Formula	Case	Method	Remark	Result
hafnon (HfSiO₄)	substitutional phosphorus on the silicon site paired with substitutional aluminum on the silicon site, charge 0, atom: P with 4 O at 1.54 to 1.55 Å, part of the defect	PBEsol ΔSCF on r2SCAN geometries	such values missed their lab check, which had only other elements	P 2p core-level binding energy shift relative to substitutional P on the Si site in charge state +1 -0.29 eV
cubic GaP	phosphorus–gallium divacancy, charge 0, atom: P with 3 Ga at 2.31 to 2.33 Å, 2.1 Å from the defect	r2SCAN ΔSCF	such values missed their lab check, which had only other elements; one k-point can split like atoms by about 0.3 eV	ΔBE(P 2p) vs. defect-free bulk -0.93 eV; initial-state P 2p binding-energy shift with respect to the pristine crystal -0.92 eV; core-hole screening component of the phosphorus 2p XPS chemical shift vs. the defect-free crystal -0.01 eV
wurtzite GaN	substitutional sulfur on the nitrogen site paired with substitutional phosphorus on the nitrogen site, charge +1, atom: P with 4 Ga at 2.18 to 2.21 Å, part of the defect	PBEsol ΔSCF on r2SCAN geometries	such values missed their lab check, which had only other elements	P 2p core-level binding energy shift relative to substitutional P on the Ga site in charge state +2 -5.29 eV